Computed values

low-density non-crystalline InGaZnO₄ (mass density 4.75 g/cm³), Ga atom (bonded to 4 O at 1.83 to 1.93 Å), pristine, quenched model 6
functional: r2SCAN
remark: such values missed their lab check; a learned potential made the glass
quadrupole coupling C_Q of ⁷¹Ga: 23.1 MHz
field-gradient asymmetry η: 0.69